DFT results

Within vdW-DF, K$_3$BP$_2$ (space group C2/c) is found to have an E$_{form}$ of -0.6 eV/atom.
KNa$_2$LaI$_6$ (space group R3) was studied in GGA-PBEsol, where its low-frequency dielectric constant equals 7.
ZrTa2Si2 (space group P4/mbm) was studied in r²SCAN+SOC, where its volume equals 16 Å³/atom.
Within r2SCAN meta-GGA, RaNaSF (space group P4/nmm) is found to have a m$_h$* (harmonic average over directions) of 1.191 m_0.